[HSEsol] MnP-type molybdenum monoarsenide, ε_[010] = -0.75%, uniaxial: theoretical band gap = 0.00 eV